Calculations on Ga6P5As (space group P3m1) with DFT (PBEsol) yield a mean atomic volume of 20.5 Å3/atom.

With DFT (PBEsol), we obtain for C$_{2}$GeSi$_{3}$ (space group Pmm2, orthorhombic) (-0.8% equibiaxial strain in (010)) (remark: doubtful: the k-mesh, or the interpolation on it, may be too coarse) a mean atomic volume of 12.9 Å3/atom.

Calculations on W4S5Se3 (space group P3m1) with GFN1-xTB (tight binding) yield a mean atomic volume of 17.6 Å3/atom.

Calculations on C$_{5}$GeSi$_{4}$ (space group R3m, rhombohedral) with DFT-LDA yield a mean atomic volume of 11.2 Å3/atom.